DFT results

Task: estimate the DFT (r2SCAN) result for Ga3BN3P (P3m1) (remark: without LO-TO splitting).
Answer: highest Γ-point phonon frequency 898 cm⁻¹

Task: estimate the DFT (r2SCAN) result for rhombohedral ordered In0.75Ga0.25P0.5Sb0.5 (R3m) ((0001)-plane biaxial strain: +2.4%).
Answer: cell volume per atom 29.8 Å^3/atom

Q: What does DFT (LDA) give for NaLi2Sb (Amm2)?
A: The electron effective mass m* is 0.15 m_0.

Task: estimate the r2SCAN+rVV10 result for HfWSSe3 (P3m1).
Answer: heat of formation -1.00 eV/atom